formula; space group; case; method; calculated largest energy gap near the Fermi level [eV]; calculated HOMO-LUMO gap [eV]
Ga7AlAs8; Cmm2; -; DFT (LDA); 0.478; 0.478
Y3Sc2InN6; P2/m; As-for-N substitution (next to 2 Sc and 4 Y), 1/12 substitution; DD-RSH-CAM; 1.330; 1.330